Computed values

* O on C's site near the interface of SiO2 on 4H-SiC(11-20), 2.5 Å into the 4H-SiC from interface 1: TASK (remark: one site in one model; the same calculation in HSE06 missed its lab check) transition level above valence band of 4H-SiC (+1/0) 0.98 eV